First-principles data

| Formula | Symmetry | Functional | Surface energy γ [J/m2] |
|---|---|---|---|
| monoclinic Ti5Sr4O14 (100) surface | C2/m | r2SCAN+U | 1.0 |